Simulation summary

* Mn4OF6 (space group P42/nmc): r2SCAN+U magnetic moment per atom 0.00 μ_B/atom